{"formula": "Rh2P", "sg": "Fm-3m", "case": "r2SCAN structure", "xc": "r²SCAN + spin-orbit coupling + Boltzmann transport with a constant mean free path", "remark": "not checked against measurements", "transverse orbital magnetoresistance Δρ/ρ (averaged over three axes, with field times mean free path at 100 T nm) [%]": 0.26, "transverse orbital magnetoresistance Δρ/ρ (averaged over three axes, with field times mean free path at 1000 T nm) [%]": 13, "longitudinal orbital magnetoresistance Δρ/ρ (averaged over three axes, with field times mean free path at 100 T nm) [%]": 0.060, "longitudinal orbital magnetoresistance Δρ/ρ (averaged over three axes, with field times mean free path at 1000 T nm) [%]": 1.9}
{"formula": "SiCO glass without hydrogen (carbon content 9 at.%, represented by Si₄₂C₁₀O₆₄)", "case": "reaction Si-O + HF → Si-F + H-O of one molecule with one Si-O bond, product of attack on a representative 1.61 Å Si–O bond, attacked Si initially coordinated by 4 O, leaving O by 2 Si at 122° to that bond", "xc": "r²SCAN+rVV10", "remark": "the glass is a bond-switching model; the attacked bond doesn't fully break", "Bader charge of the attacked Si [e]": 3.27, "Bader charge of the leaving O [e]": -1.50, "Bader charge of the molecule's F [e]": -0.84, "Bader charge of the transferred H [e]": 0.67}